DFT results

| Crystal | Space group | Method | Mixing enthalpy with respect to I-42d MgHfPt2Sb2 and I-42d MgHfPt2As2 [meV atom⁻¹] |
|---|---|---|---|
| MgHfPt2SbAs | Fdd2 | r2SCAN | 16.15 |